Task: estimate the the study of adsorption in HSE06+D4 (starting from r²SCAN's structures) result for the (112) surface plane of Al$_2$Rh$_2$La (P4/nmm).
Answer: H adsorption energy (HSE06+D4) -1.02 eV, S adsorption energy (HSE06+D4) -2.47 eV and HSE06+D4 adsorption energy difference (H minus S) 1.44 eV

Q: What does the study of adsorption in HSE06+D4 (starting from r²SCAN's structures) give for the (131) surface of Hf6N5 (C2/m)?
A: The H adsorption energy (HSE06+D4) is -0.47 eV.